DFT results

trigonal LaPdSbO6 (10-12) (P-31c), outermost layer 2 O, subsurface 2 O and PdSb, from the bulk band edges
functional: HSE06
electron affinity: 4.31 eV

orthorhombic AgScSnS4 (011) (Imma), outermost layer half a plane of Sn, subsurface Ag, from the bulk band edges
functional: r²SCAN
electron affinity: 5.39 eV

monoclinic KBiP2S6 (001) (P21), outermost layer half a plane of K, subsurface S, from the bulk band edges
functional: r²SCAN
electron affinity: 2.42 eV

orthorhombic InAlS3 (010) (Cmc21), outermost layer S, subsurface S and Al, from the bulk band edges
functional: r2SCAN+rVV10
electron affinity: 4.60 eV

triclinic selenium disulfide (100) (P1), outermost layer S, subsurface 2 Se, from the bulk band edges
functional: HSE06
electron affinity: 3.70 eV

antifluorite sodium telluride (110), outermost layer Na2Te, subsurface Na2Te, from the bulk band edges
functional: r2SCAN+rVV10
electron affinity: 2.33 eV

Ag2Al2Se3S (C2), (110) surface, ending in Ag over Se, from the bulk band edges
functional: HSE06
electron affinity: 3.74 eV

tetragonal HZO (114) (I41/a), outermost layer half a plane of O, subsurface half a plane of O and HfZr, from the bulk band edges
functional: r²SCAN
electron affinity: 3.41 eV